Simulation summary

K2NiF4-type rubidium tetrafluorozincate; DFT (r2SCAN); V/N: 16.7 Å3/atom
Nb7Pt (P4/mmm); r2SCAN+SOC; V/N: 17.6 Å3/atom